{"formula": "zirconium silicon telluride", "sg": "P4/nmm", "xc": "vdW-DF-C09", "density of states within about 0.4 eV of the Fermi energy [states/eV per atom]": 0.242}